We ran DFT-r2SCAN on NiCuSeS (R3m) and found that its Weiss temperature θ_W is -198 K. We ran DFT-r2SCAN on Ba2YCr3O8 (P4/mmm) and found that its Weiss temperature θ_W is -77 K.